gas-phase dissociative electron attachment e⁻ + GaMe3(OH2) → GaMe2(OH2) + CH3⁻ by B2GP-PLYP-D3(BJ)//ωB97X-D3(BJ) (remark: not checked against measurements) → thermochemical threshold energy at 0 K 3.31 eV
an In vacancy with added 3 H near the interface of amorphous Al2O3 on amorphous In3GaZn2O8, 2.3 Å into the amorphous In3GaZn2O8 from interface 1 by DFT-HSE06 (remark: one site in one model) → net spin moment (charge state +3) 1 μB, largest Hirshfeld spin of one atom, on O (charge state +3) 0.50 μB
asymmetric 51.7° grain boundary (6 -8 5)/(2 0 -1) (Σ25) in L12 Al3Sc by DFT-r2SCAN → excess volume per area 0.43 Å, shortest Al-Al distance 2.53 Å, shortest Al-Sc distance 2.65 Å, shortest Sc-Sc distance 3.09 Å
Y in place of Hf at the 180° domain wall on (010) in polar orthorhombic (Pca21) HfO2, with the tetragonal pattern reversed and the polar layers in register, which is locally Pbca, charge -1, defect at (0, 0, 0) of the non-polar parent's cell, one defect per 53 Å² of wall by HSE06 on r²SCAN+rVV10 geometries (remark: not checked against measurements; uncorrected for its images' field, which can attract the wall) → binding energy to the wall (positive if they attract) 0.044 eV, size of its energy difference between the two domains 0.001 eV
Sb on Sn's site in free-standing monolayer 1T-SnSe2 by DFT-HSE06 (remark: such sites, shapes and spins missed their lab check) → net spin moment (charge +1) 0.0 μB, distance from the Sb atom to its nearest neighbour, Se (charge +1) 2.67 Å, Bader charge of the Sb atom (charge +1) 1.35 e, net spin moment (charge 0) 1 μB, distance from the Sb atom to its nearest neighbour, Se (charge 0) 2.75 Å, Bader charge of the Sb atom (charge 0) 1.21 e
methylated silica glass (SiCOH) with three Si atoms for every two methyl groups (simulation cell Si₂₇C₁₈O₄₅H₅₄), one He atom, saddle-point configuration at one amorphous cell's bottleneck, nearest atom 1.77 Å from the bottleneck center in the gas-free matrix, minimum penetrant–matrix distance He–H 2.18 Å by r²SCAN+rVV10 (remark: the glass is a bond-switching model) → harmonic wavenumber of the guest with the glass held still (highest mode) 230 cm-1, harmonic wavenumber of the guest with the glass held still (2nd highest mode) 120 cm-1
ZrN [Fm3̄m], Mo dissolved, element-rich limits at μi = μi(pure element) or where a vacancy formation energy reaches zero, other compounds neglected by PBEsol on r²SCAN geometries (remark: the same calculation in r2SCAN missed its lab check) → equilibrium activation energy of diffusion by Zr vacancies, from its most stable site (Zr-rich) 6.91 eV, equilibrium activation energy of diffusion by Zr vacancies, from its most stable site (N-rich) 3.94 eV
β-Ga₂O₃, Be_Ga–C_O, charge +3, at a 6-fold site of Ga and a 4-fold site of O, C1 but nearly Cs symmetry, local vibrational mode: the highest of 3, an asymmetric O-C-O stretch by PBEsol at r²SCAN's lattice (remark: its lab check passed, but had no case like this) → harmonic wavenumber 1371 cm-1
the gas-phase dissociative ionization e⁻ + Sn(iPr)(NMe2)3 → Sn(iPr)(NMe2)2⁺ + NMe2 + 2 e⁻ by ωB97M-V//ωB97X-D3(BJ) (remark: not checked against measurements) → thermochemical threshold energy at 0 K 8.51 eV
a-In–Ga–Zn–O with cation ratio In:Ga:Zn = 1:3:2, O atom (bonded to 1 In and 3 Zn; 3.47 Å from the defect) at interstitial H (charge -1; as a hydroxyl; nearest metals Ga at 2.4 Å, Zn at 2.5 Å, In at 3.1 Å, Ga at 3.4 Å and Zn at 3.7 Å) by DFT-r2SCAN (remark: not checked against measurements; a learned potential made the glass; it may ionize in a larger cell; metals trap two of the electrons, and in HSE06 such forms are almost never as stable as charge +1; without the cell's charged background, about 0.2 eV higher per unit of positive charge; with the core hole its sign may differ) → initial-state O 1s binding-energy shift (relative to its element's mean in the defect-free film) -0.35 eV, initial-state O 1s binding-energy shift (relative to the same atom without the defect) -0.09 eV
O₂ on hydroxylated m-HfO₂(1̄11) (2.3 terminal OH, 2.3 bridging OH, 2.3 H₂O per nm²), intact molecule, surface coverage 0.76 nm^-2 by r²SCAN+rVV10 → deformation energy of the surface 0.01 eV, deformation energy of the adsorbate 0.00 eV, interaction energy of the deformed adsorbate and surface -0.25 eV, nonlocal dispersion term of the adsorption energy -0.13 eV, zero-point energy change on adsorption 0.02 eV, highest harmonic wavenumber of the adsorbate 1610 cm-1
surface reaction Mo(NH)(OH)Cl(ads) → Mo(NH)Cl(ads) + OH(ads) on Mo/N-terminated β-Mo₂N(001) by RPBE//rev-vdW-DF2 → activation barrier from the adsorbed reactant 0.58 eV
otherwise H-passivated Si(110) surface, reaction I* + H* → HI(g) (recombinative desorption) at two bonded surface atoms (Si-I and Si-H), 1.25 nm² surface cell by r²SCAN+rVV10 (remark: other bonds change too) → zero-point correction to the reaction energy (to the separated products) -0.10 eV
rutile SnO2 [P42/mnm], Nb on Sn's site, with the pure elements as reservoirs by DFT-HSE06 (remark: a hybrid suits this metal reservoir poorly; not checked against measurements) → formation energy with Fermi level in mid gap -4.48 eV, most stable charge with Fermi level in mid gap 1 e, formation energy with Fermi level at valence band top (charge +1) -5.91 eV
β-Si₃N₄ [P6₃/m], Al_Si–V_N, charge +2, on the N site with 3 Si at 1.73 Å, atom: Si with 3 N at 1.66 Å, 2.4 Å from the defect by PBEsol ΔSCF on r²SCAN geometries (remark: such values missed their lab check; the frozen core may make Si's shifts 10 to 20% too large) → core-level Si 2p binding-energy shift (relative to the perfect crystal) 1.66 eV
gas-phase ion-pair formation e⁻ + SbMe2(iPr) → SbMe2⁻ + iPr⁺ + e⁻ by r²SCAN-D4//ωB97X-D3(BJ) (remark: not checked against measurements) → thermochemical threshold energy at 0 K 8.64 eV
diamond (100) surface, initially bare with (2×1) symmetric dimers, with 1.0 × 10¹⁴ O atoms/cm² adsorbed, reaction O(g) → O(surface), 1.01 nm² surface cell by HSE06//r²SCAN+rVV10 (remark: r2SCAN+rVV10 missed its lab check on metals; r2SCAN+rVV10's magnetism here may be an artefact) → mean reaction energy (from zero up to this coverage) -5.00 eV
InGaZnO₄ (amorphous, low density, 5.53 g/cm³), In atom (bonded to 4 O; to 5 O without the defect; 2.30 Å from the defect) at an O vacancy holding one H (charge +1; as H on metal; the missing O was bonded to 1 In, 1 Ga and 1 Zn; nearest metals Ga at 1.7 Å, Zn at 2.0 Å, In at 2.3 Å, Ga at 2.8 Å and Ga at 3.3 Å) by HSE06 on r²SCAN geometries (remark: such values missed their lab check, which had only other elements; a learned potential made the glass; includes a lasting rearrangement of the glass) → quadrupole coupling C_Q of ¹¹⁵In 309 MHz
gas-phase dissociation GaMeEt → GaMe + C2H5 by r²SCAN-D4//ωB97X-D3(BJ) (remark: not checked against measurements) → bond dissociation energy at 0 K 1.20 eV
gas-phase reaction ReO3(OiPr) → ReO3H + Me2CO by r²SCAN-D4//PBE0-D3(BJ) (remark: not checked against measurements) → activation enthalpy at 298 K (one step) 199.7 kJ/mol
gas-phase reaction SbH2(OEt) → SbH2(OH) + C2H4 by CCSD(T)//PBE0-D3(BJ) (remark: not checked against measurements) → reaction enthalpy at 298 K 59.8 kJ/mol
La/Nb co-doped tetragonal Hf₀.₅Zr₀.₅O₂ (P42/nmc) with 12.5% La and 12.5% Nb on the cation sites, σ = 0, single SQS configuration, Hf₁₂Zr₁₂La₄Nb₄O₆₄ by DFT-HSE06 (remark: not checked against measurements; the tetragonal cell is distorted, and is tetragonal only on average) → computed band gap (counting any defect levels) 4.80 eV
reaction SiCl* + H* → HCl* + Si* on Co/Si-terminated CoSi(100) precovered with 16.2 Si per nm², surface cell area 1.17 nm² by optB88-vdW//rev-vdW-DF2 (remark: the same calculation in rev-vdW-DF2 missed its lab check on clean surfaces' barriers; the surface itself rearranges; the layer rearranges into a lower form than its reference; an adsorbed state may be short-lived; the barrier may be far too high, as the path may not begin at the reactant's lowest pose; the layer is metastable) → activation barrier from the separately adsorbed reactants 2.69 eV
W (single atom) / free-standing 1L h-BN with one V_N by rev-vdW-DF2 on r²SCAN+rVV10 geometries (remark: the same calculation in r2SCAN+rVV10 missed its lab check) → binding energy (at its deepest site, against the free atom, positive if bound) 4.96 eV, energy relative to the free atom (at the transition state for passing through) -2.39 eV, energy relative to an adatom on the pristine sheet (at its deepest site) -4.62 eV, energy relative to an adatom on the pristine sheet (at the transition state for passing through) -2.05 eV